crystal; symmetry; theory; remark; formation energy [eV per atom]
tetragonal TiNbAl2; #139; PBE; -; -0.4
defect chalcopyrite CdGa2Te4; -; r2SCAN+rVV10; doubtful: it includes the strain energy of another functional's geometry; -0.4